Computed values

formula  case  theory  remark  result
tungsten on the Al sublattice at the Σ3 (112)[1$\bar{1}$0] symmetric tilt grain boundary in NiAl with the CsCl structure  1.24 solute atoms per nm²  r2SCAN + Landauer transport  this method missed its lab check on pure metals' clean boundaries; may not be converged  additional specific resistance due to the solute 0.29 fΩ m²; specific resistance (resistance × area) 0.581 fΩ m²; mean electron reflectance 37.8 %; areal Landauer conductance 0.6509 ×10¹⁵ S/m²
Co substituting for Ru at the Σ5 (310)[001] symmetric tilt grain boundary in CsCl-type RuAl  3.55 solute atoms per nm²  LDA + Landauer transport  the same calculation in r2SCAN missed its lab check on pure metals' clean boundaries; what a magnetic solute adds depends strongly on the functional; may not be converged  additional specific resistance due to the solute -0.19 fΩ m²; specific resistance (resistance × area) 2.03 fΩ m²; mean electron reflectance 72.8 %; areal Landauer conductance 0.3580 ×10¹⁵ S/m²
O at the asymmetric 70° grain boundary (10 -6 -4 1)/(8 -6 -2 -9) in hcp Ru  lowest arrangement found, 3.97 solute atoms per nm²  r2SCAN + Landauer transport  this method missed its lab check on pure metals' clean boundaries; the solute changed the boundary's structure; a lower structure may exist  additional specific resistance due to the solute 0.123 fΩ m²; specific resistance (resistance × area) 0.882 fΩ m²; 1 − T̄ for electrons incident from the (10 $\bar{6}$ $\bar{4}$ 1) grain (T̄ = mean transmission probability) 55.5 %; 1 − T̄ for electrons incident from the (8 $\bar{6}$ $\bar{2}$ $\bar{9}$) grain (T̄ = mean transmission probability) 60.9 %; areal Landauer conductance 0.6596 ×10¹⁵ S/m²
Mg at the Σ5 (210)[001] symmetric tilt grain boundary in fcc Ir  substituting for Ir, 6.05 solute atoms per nm²  PBEsol + Landauer transport  the same calculation in r2SCAN missed its lab check on pure metals' clean boundaries; may not be converged  additional specific resistance due to the solute 0.474 fΩ m²; specific resistance (resistance × area) 0.922 fΩ m²; mean electron reflectance 65.6 %; areal Landauer conductance 0.7111 ×10¹⁵ S/m²
Cl_Si substitution at the Σ11 (113)[1$\bar{1}$0] STGB in CaF2-type CoSi$_{2}$  1.07 solute atoms per nm²  r2SCAN + Landauer transport  this method missed its lab check on pure metals' clean boundaries; may not be converged  additional specific resistance due to the solute 0.13 fΩ m²; specific resistance (resistance × area) 2.11 fΩ m²; mean electron reflectance 62.9 %; areal Landauer conductance 0.2976 ×10¹⁵ S/m²
B_Si substitutional defect at the (011) twin boundary of MnP-type NiSi  1.51 solute atoms per nm²  r2SCAN + Landauer transport  this method missed its lab check on pure metals' clean boundaries; may not be converged  additional specific resistance due to the solute 0 fΩ m²; specific resistance (resistance × area) 1.83 fΩ m²; mean electron reflectance 50.8 %; areal Landauer conductance 0.2770 ×10¹⁵ S/m²
fcc Cu Σ13 (320)[001] symmetric tilt GB with O at the boundary  interstitial, 1.45 solute atoms per nm²  LAK + Landauer transport  the same calculation in r2SCAN missed its lab check on pure metals' clean boundaries; may not be converged  additional specific resistance due to the solute 0.166 fΩ m²; specific resistance (resistance × area) 0.286 fΩ m²; mean electron reflectance 24.9 %; areal Landauer conductance 0.8720 ×10¹⁵ S/m²
Si at the Σ9 (114)[1$\bar{1}$0] symmetric tilt grain boundary in bcc Mo  substituting for Mo, 2.37 solute atoms per nm²  r2SCAN + Landauer transport  this method missed its lab check on pure metals' clean boundaries  additional specific resistance due to the solute -0.032 fΩ m²; specific resistance (resistance × area) 0.858 fΩ m²; mean electron reflectance 51.3 %; areal Landauer conductance 0.5980 ×10¹⁵ S/m²